Relaxed structures from a DFT study of Ge on Al's site next to Zn on Al's site in AlN (P63mc)

They can include metastable forms, forms that only their symmetry keeps from distorting, and reference structures, such as a clean host or a free molecule. Many lattices were held, and may come from another functional. Learned potentials proposed many of the starting structures, and made any amorphous part.

A supercell with the defect (78 Al, 1 Ge, 80 N and 1 Zn atoms), relaxed in r2SCAN:
160
Lattice="-12.4285 0 0 6.2142 -5.3817 9.9579 -1.5536 13.4542 0" pbc="T T T"
Al -12.46 1.81 0.007
Al -9.302 1.803 0.005
Al -6.206 1.796 0.001
Al -3.103 1.799 0.001
Al -10.87 4.49 0.001
Al -4.664 4.49 0.003
Al -1.555 4.482 -0.001
Al -12.426 7.165 0.001
Al -6.219 7.171 0.003
Al -3.107 7.178 0.001
Al -10.875 9.843 0.003
Al -1.547 9.847 0.006
Al -4.671 9.869 0
Ge -12.431 12.546 -0.001
Al -9.298 12.572 0.01
Zn -3.144 12.571 0.03
N -10.872 -0.899 1.89
N -7.771 -0.895 1.901
N -4.664 -0.897 1.904
N -9.323 1.789 1.897
N -6.215 1.793 1.901
N -3.107 1.797 1.906
N 0.003 1.794 1.903
N -10.872 4.484 1.899
N -7.769 4.482 1.898
N -4.662 4.486 1.904
N -1.553 4.484 1.899
N -9.321 7.177 1.896
N -6.217 7.172 1.904
N -3.106 7.177 1.902
N 0.002 7.174 1.899
N -10.876 9.869 1.896
N -7.769 9.868 1.9
N -4.662 9.863 1.905
N -1.549 9.867 1.901
N -1.552 -0.897 2.049
Al -10.88 0.92 2.504
Al -7.764 0.899 2.496
Al -4.656 0.895 2.49
Al -1.557 0.894 2.508
Al -9.321 3.589 2.49
Al -6.213 3.587 2.49
Al -3.108 3.587 2.491
Al 0 3.59 2.49
Al -10.873 6.278 2.489
Al -7.77 6.277 2.488
Al -4.66 6.279 2.489
Al -1.553 6.277 2.488
Al -9.318 8.967 2.488
Al -6.213 8.97 2.487
Al -3.11 8.972 2.491
Al -0.001 8.965 2.491
Al -10.853 11.649 2.504
Al -1.58 11.648 2.518
Al -7.762 11.661 2.491
Al -4.661 11.661 2.504
N -9.324 -1.79 4.387
N -6.219 -1.791 4.389
N -3.121 -1.801 4.412
N 0.02 -1.8 4.41
N -7.769 0.897 4.392
N -4.661 0.898 4.393
N -1.553 0.914 4.412
N 1.554 0.891 4.39
N -9.322 3.583 4.385
N -6.214 3.588 4.39
N -3.108 3.592 4.393
N 0.002 3.588 4.387
N -7.771 6.276 4.388
N -4.659 6.279 4.391
N -1.553 6.278 4.387
N 1.555 6.278 4.385
N -9.324 8.971 4.385
N -6.216 8.969 4.388
N -3.104 8.972 4.393
N 0.001 8.968 4.384
Al -7.767 -0.896 4.985
Al -4.664 -0.896 4.985
Al -1.554 -0.895 4.96
Al 1.557 -0.898 5.001
Al -9.321 1.793 4.985
Al -6.213 1.794 4.981
Al -3.109 1.798 4.985
Al -0.001 1.798 4.989
Al -7.77 4.481 4.975
Al -4.661 4.484 4.976
Al -1.551 4.485 4.98
Al 1.554 4.484 4.976
Al -9.325 7.177 4.982
Al -6.216 7.175 4.963
Al -3.103 7.177 4.975
Al 0.001 7.174 4.976
Al -7.77 9.868 4.973
Al -4.662 9.865 4.981
Al -1.548 9.862 4.989
Al 1.551 9.865 4.98
N -6.209 -3.585 6.868
N -3.107 -3.593 6.886
N 0 -3.59 6.885
N 3.101 -3.583 6.868
N -7.769 -0.899 6.883
N -4.663 -0.895 6.883
N -1.553 -0.899 6.872
N 1.556 -0.894 6.89
N -6.215 1.793 6.88
N -3.11 1.797 6.885
N 0.004 1.794 6.884
N 3.107 1.792 6.881
N -7.769 4.48 6.871
N -4.662 4.486 6.882
N -1.551 4.485 6.88
N 1.555 4.477 6.866
N -9.322 7.176 6.877
N -6.211 7.177 6.865
N -3.106 7.175 6.878
N -0.005 7.18 6.866
Al -7.768 6.278 7.443
Al -4.66 6.281 7.434
Al -6.219 8.969 7.432
Al -6.214 -1.795 7.471
Al -3.106 -1.791 7.458
Al -0.001 -1.793 7.468
Al 3.107 -1.798 7.48
Al -7.768 0.895 7.472
Al -4.661 0.898 7.47
Al -1.553 0.895 7.463
Al 1.554 0.899 7.478
Al -6.218 3.585 7.469
Al -3.103 3.589 7.467
Al 0.004 3.589 7.474
Al 3.103 3.59 7.467
Al -1.547 6.28 7.468
Al 1.546 6.274 7.476
Al -3.103 8.969 7.468
Al 0.005 8.967 7.472
Al 3.103 8.976 7.477
N 4.66 -4.371 9.331
N -7.661 6.228 9.329
N 1.455 6.217 9.329
N -4.659 -4.502 9.366
N -1.554 -4.483 9.37
N 1.552 -4.484 9.371
N -6.199 -1.784 9.371
N -3.11 -1.801 9.364
N -0.002 -1.792 9.37
N 3.097 -1.779 9.375
N -4.655 0.898 9.37
N -1.557 0.892 9.366
N 1.552 0.902 9.375
N 4.661 0.897 9.37
N -6.206 3.573 9.37
N -3.108 3.595 9.368
N -0.009 3.571 9.372
N 3.111 3.592 9.368
N -4.655 6.29 9.367
N -1.573 6.28 9.368
Al -1.554 -0.899 9.956
Al -3.104 1.795 9.954
Al -1.548 4.487 9.957
Al 0.003 7.167 9.956
